Simulation summary

With r²SCAN, we obtain for an ordered alloy formed by replacing 1 out of every 16 Ge atoms with Sn in germanium (Fd-3m) (charge-neutral Ge15Sn cell with R3m symmetry, under [111] uniaxial tensile stress, remaining stresses zero) a ΔV/V0 at 1% tensile strain of 0.8 %, a ΔV/V0 at 2.5% tensile strain of 1.8 %, a ΔV/V0 at 5% tensile strain of 3.8 %, a ΔV/V0 at 7.5% tensile strain of 5.7 %, a ΔV/V0 at 10% tensile strain of 7.9 % and a ΔV/V0 at 12.5% tensile strain of 9.9 %.